| Compound | Space group | Theory | CIE L* | CIELAB a* | CIELAB b* (+ yellow, − blue) | Chroma in the CIE L*a*b* colour space |
|---|---|---|---|---|---|---|
| PaPdSi | P3m1, trigonal | r²SCAN | 76 | 7 | 0.00 | 7 |
| Sc4AsSe2 | Cmcm, orthorhombic | r²SCAN | 70 | -3 | 11 | 11 |
| LaYInGa | F-43m, cubic | r²SCAN | 83 | 0.00 | 0.00 | 1 |
| Mg4NiCu3 | P4/mmm, tetragonal | r²SCAN | 89 | -2 | -1 | 2 |